Formula  Symmetry  Method  Result
AgGaY  P6̄m2  DFT-r2SCAN  volume per atom 21 Å³ per atom
F₆NaOsRb  P312  DFT-r2SCAN  average Bader charge of Rb 0.94 e; average Bader charge of Na 0.91 e; average Bader charge of Os 2.34 e; average Bader charge of F -0.70 e